Simulation summary

| formula | space group | case | functional | E_vac − E_F [eV] |
|---|---|---|---|---|
| Ir5Rh4 | Immm | (001) slab, film 17.1 angstroms in thickness | DFT (PBEsol) | 5.5 |